Calculated properties

Task: estimate the r²SCAN result for ThNp<sub>3</sub>O<sub>4</sub>Se<sub>4</sub> (space group I4mm, tetragonal) (remark: doubtful).
Answer: density of states within about 0.4 eV of the Fermi energy 0.640 states/eV per atom and spin polarization P close to the Fermi level 94.79 %